Simulation summary

r²SCAN gives an isolated Rh solute atom in MnP-type PdSi (space group Pnma, No. 62) (remark: it replaces Pd) an enthalpy of solution at saturation of -0.07 eV and a misfit volume ΔV of -2.5 Å³ per solute atom. r²SCAN predicts that dilute O_B in Rh₅CoMg₂B₂ (space group P4/mbm, No. 127) has an enthalpy of solution at saturation of 4.72 eV and a misfit volume ΔV of 3.0 Å³ per solute atom. r²SCAN gives an isolated Mn solute atom in D022 Al₃Ti (remark: it replaces Ti) an enthalpy of solution at saturation of 0.38 eV, a misfit volume ΔV of -3.7 Å³ per solute atom and a magnetic moment of the solute atom of 3.1 μB. r²SCAN gives a dilute Si solute in kotulskite (PdTe) (space group P63/mmc) (remark: it replaces Te) an enthalpy of solution at saturation of 0.74 eV and a misfit volume ΔV of -8.7 Å³ per solute atom.